Simulation summary

rVV10 gives a neutral missing carbon atom in V3C2 (space group #167) (40-atom simulation cell, V-rich chemical potentials) (remark: doubtful: it includes the strain energy of another functional's geometry) an E_form of -0.09 eV.

DFT (PBEsol) gives Na substituting for Rb in RbICl (space group P-1) (1 in 10) an a-axis length of 4.517 Å, a b lattice parameter of 4.542 Å, a c-axis length of 11.58 Å, an average distance from the dopant site to its 5 nearest neighbors of 2.889 Å and a ΔV/V (per-atom volumes) of -2.685 %.

HISS gives Fe8Pt (space group #139) a calculated band gap of 0.00 eV.

r2SCAN+rVV10 gives Cl substituting for Te (site 2 of 4) in Hg2ZnSTe2 (space group Cm) (1 in 12) (remark: doubtful) an energy of substitution of -0.93 eV.

r2SCAN+D3(BJ)-ATM predicts that the (10-10) face of Mg3RhCu2 (space group #164) (11.4 Å thick film) has a WF of 3.69 eV.

BEEF-vdW gives copper-site gold (4-fold site) in Ba2MgCu3Sb4 (space group #21) (sublattice concentration 1/9) a near-Fermi-level density of states (DOS, window half-width ≈ 0.4 eV) of 0.173 states/eV per atom.

r2SCAN+D3(BJ)-ATM+SOC predicts that carbon-site boron in Nb3Mo3CN5 (space group #156) (sublattice concentration 1/4) (remark: doubtful: it includes the strain energy of another functional's geometry) has an energy of substitution of 0.08 eV.

DFT (PBEsol) predicts that Fe5Al2 (space group #166) has a second-order elastic constant C13 of 81.65 GPa, a second-order elastic constant C33 of 384.6 GPa, a second-order elastic constant C44 of 73.23 GPa, a maximum atom-resolved spin moment of 2.354 Bohr magnetons, a Poisson's ratio (Voigt–Reuss–Hill average) of 0.301 and an aggregate compressional wave velocity V_P of 6.514 km/s.

SOGGA11 gives N substituting for O (site 2 of 4) in Sc3AlO6 (space group Cmc21) (1 in 24) (remark: doubtful: it includes the strain energy of another functional's geometry) an energy of substitution of 5.12 eV.

DFT (PBEsol) predicts that iodine-site selenium in AgFeI4 (space group #82) (5% Se doping) (remark: not the ground state; doubtful: the moment doesn't fit the electron count, so bands are partly filled on this k-mesh) has a total spin magnetic moment of the cell of 23.75 Bohr magnetons and a maximum atom-resolved spin moment of 3.452 Bohr magnetons.

r2SCAN meta-GGA predicts that C substituting for S (4-fold site) in AgAlS2 (space group P3m1) (1 in 18) has an energy of substitution of 5.99 eV.

rev-vdW-DF2 predicts that neutral hydrogen in an interstitial position in Mg2Ge (space group #157) (27-atom host supercell) has a near-Fermi-level density of states (DOS, window half-width ≈ 0.4 eV) of 0.212 states/eV per atom.

r2SCAN+rVV10 gives a neutral missing manganese atom in TiMn2Sb (space group #225) (32-atom host supercell) (remark: doubtful) a near-Fermi-level density of states (DOS, window half-width ≈ 0.4 eV) of 0.414 states/eV per atom, a spin polarisation of the electronic states near the Fermi level of -39.29 %, a total spin magnetic moment of the cell of 36.94 Bohr magnetons and a maximum atom-resolved spin moment of 3.482 Bohr magnetons.

MGGAC predicts that a neutral magnesium-on-molybdenum antisite in MgMoF6 (space group #148) (32-atom host supercell) has a near-Fermi-level density of states (DOS, window half-width ≈ 0.4 eV) of 0.270 states/eV per atom, a spin polarisation of the electronic states near the Fermi level of 94.93 %, a total spin magnetic moment of the cell of 3.999 Bohr magnetons and a maximum atom-resolved spin moment of 1.186 Bohr magnetons.

DFT (PBEsol) predicts that titanium-site platinum in Cs2TlTiCl6 (space group #225) (sublattice concentration 1/4) (remark: doubtful: the cell's symmetry or starting geometry may have kept it from a lower structure) has a total spin magnetic moment of the cell of 2 Bohr magnetons and a maximum atom-resolved spin moment of 0.642 Bohr magnetons.

DFT (PBEsol) gives a neutral missing platinum atom in Sc3Pt2Au (space group #123) (24-atom host supercell) (remark: doubtful: the average over energy may be far from the value at the Fermi level itself, and can even change the other way) a near-Fermi-level density of states (DOS, window half-width ≈ 0.4 eV) of 0.740 states/eV per atom.

r2SCAN+rVV10 predicts that bismuth-site germanium (site 2 of 2) in Y3BiO6 (space group #148) (sublattice concentration 1/4) has a total spin magnetic moment of the cell of 1 Bohr magnetons and a maximum atom-resolved spin moment of 0.269 Bohr magnetons.

HSE06 hybrid DFT predicts that SnGeBi4Te8 (space group P2/m) has a calculated band gap of 0.84 eV.

r2SCAN meta-GGA gives a neutral missing rhodium atom in Ti2RhC (space group #166) (28-atom host supercell) a mean outward relaxation of the nearest neighbours around the defect of 0.019 Å and a largest host-atom relaxation distance of 0.048 Å.

MACE-MPA-0 (machine-learned potential) gives iridium-site gold in HfIrAl2 (space group #63) (sublattice concentration 1/8) an energy of substitution of 1.08 eV.

DFT (PBEsol) predicts that silicon-site indium in RuNi3Si8 (space group #69) (sublattice concentration 1/16) has a near-Fermi-level density of states (DOS, window half-width ≈ 0.4 eV) of 0.266 states/eV per atom.

OFR2 predicts that zirconium-site gold in AlB2-type ZrB2 (sublattice concentration 1/8) has an energy of substitution of 6.30 eV.

MGGAC gives SnPb5S3Te3 (space group #8) a calculated band gap of 0.94 eV.

DFT (PBEsol) gives the (110) face of half-Heusler NaCdAs (13.8 Å thick film) an electron affinity of 3.48 eV.